Calculated properties

Compound & Space group & Method & Result \\
\hline
orthorhombic NbBeB4 & Cmmm & r2SCAN meta-GGA & density 4.94 g/cm³; cohesive energy 6.10 eV/atom; states at Fermi level 0.21 per eV per atom \\
GaTeCl & P3m1 & r2SCAN+D4 & formation energy -0.8 eV per atom \\
FeCoAs & P4/nmm & r2SCAN meta-GGA & density 7.74 g/cm³; energy above competing phases 170 meV/atom; cohesive energy 4.15 eV/atom; states at Fermi level 0.42 per eV per atom \\
tetragonal SrCu2ZnO4 & I4mm & r2SCAN meta-GGA & density 5.50 g/cm³; energy above competing phases 203 meV/atom; cohesive energy 4.17 eV/atom \\
orthorhombic La2CuInSe5 & Cmc21 & r2SCAN+rVV10 & formation energy -1.5 eV per atom \\
CsLiP2O6 & P1 & r2SCAN meta-GGA & formation energy -2.4 eV per atom \\
Li2Fe3Ni9SiP6 & P-6 & r2SCAN meta-GGA & formation energy -0.6 eV per atom \\
triclinic ScIO5 & P-1 & r2SCAN meta-GGA & formation energy -1.5 eV per atom \\
monoclinic ordered Cs0.5K0.5FeS2 & C2 & HSE06 hybrid DFT & band gap by HSE06 2.52 eV \\
rhombohedral CaY2ZrO6 & R3 & HSE06 hybrid DFT & calculated least direct gap 6.45 eV \\
orthorhombic CeW4B5 & Cmcm & DFT (PBE) & net magnetic moment 0.0 μB per atom \\
triclinic Y2Hf4O11 & P1 & DFT (PBE) & density 8.42 g/cm³; energy above competing phases 36 meV/atom; cohesive energy 7.50 eV/atom \\
trigonal Cs2Co2O5 & P-3c1 & r2SCAN meta-GGA & net magnetic moment 0.0 μB per atom \\
monoclinic Y2Co9Ni6Cu2 & C2/m & r2SCAN meta-GGA & largest atomic moment 1.99 μB; size of the spin polarisation at Fermi level 55 %; lead of parallel spins over the best other order 98 meV per magnetic atom \\
Na2Ca3Sb4 & P21 & r2SCAN+rVV10 & density 4.16 g/cm³; cohesive energy 3.13 eV/atom \\
rhombohedral ScAlO3 (scandium aluminate) & R-3 & DFT (PBE) & net magnetic moment 0.0 μB per atom \\